{"formula": "Rb2NaAsCl6", "sg": "Fm-3m", "xc": "G0W0+BSE", "median optical transition energy E_med [eV]": 8.717}
{"formula": "sodium metaniobate", "sg": "P4mm", "xc": "HSE06+BSE", "median optical transition energy E_med [eV]": 6.077}
{"formula": "stannic selenide", "sg": "R-3m", "xc": "r²SCAN+D3(BJ)", "median optical transition energy E_med [eV]": 4.829, "total energy relative to the octahedrally coordinated 1T polytype [meV per atom]": 5.80}
{"formula": "Sn6SiO8", "sg": "F-43m", "xc": "MS1", "median optical transition energy E_med [eV]": 5.010}
{"formula": "NaBC", "sg": "P63/mmc", "xc": "HSE06+BSE", "median optical transition energy E_med [eV]": 3.202}
{"formula": "YSeCl", "sg": "F-43m", "case": "cell parameters taken from LaSeCl", "xc": "AM05", "median optical transition energy E_med [eV]": 4.853}
{"formula": "dipotassium hexafluorotitanate", "sg": "Fm-3m", "xc": "PBEsol", "median optical transition energy E_med [eV]": 10.21}
{"formula": "Na2CdOTe", "sg": "P4/mmm", "xc": "r2SCAN", "median optical transition energy E_med [eV]": 4.090}
{"formula": "RbLi2CuSe2", "sg": "I4mm", "xc": "SCAN+rVV10", "median optical transition energy E_med [eV]": 5.930}
{"formula": "bismuth orthoniobate", "sg": "C2", "xc": "vdW-DF2", "median optical transition energy E_med [eV]": 6.015}
{"formula": "NaCuAl2O4", "sg": "R-3m", "case": "1:1 superlattice", "xc": "PBEsol", "median optical transition energy E_med [eV]": 9.533}
{"formula": "RbLiO", "sg": "F-43m", "xc": "MVS", "median optical transition energy E_med [eV]": 7.458}
{"formula": "GaSb2O4Br", "sg": "P4/mmm", "case": "cell parameters taken from InSb2O4Br", "xc": "r2SCAN", "median optical transition energy E_med [eV]": 5.846}
{"formula": "CaBiO2I", "sg": "I4mm", "xc": "HSE06+BSE", "median optical transition energy E_med [eV]": 5.644}
{"formula": "delafossite silver gallate", "sg": "R-3m", "xc": "HSE06+BSE", "median optical transition energy E_med [eV]": 5.448}
{"formula": "SrMgAlNbO6", "sg": "F-43m", "xc": "mBJ", "median optical transition energy E_med [eV]": 9.753}
{"formula": "CaMg2NBi", "sg": "P4/mmm", "case": "cell parameters taken from CaMg2NSb", "xc": "mTASK", "median optical transition energy E_med [eV]": 4.749}
{"formula": "NaAuF2", "sg": "P6_3/mmc", "case": "cell parameters taken from NaAgF2", "xc": "r2SCAN", "median optical transition energy E_med [eV]": 6.264}
{"formula": "KBaSb", "sg": "P4/nmm", "xc": "mBJ", "median optical transition energy E_med [eV]": 3.698}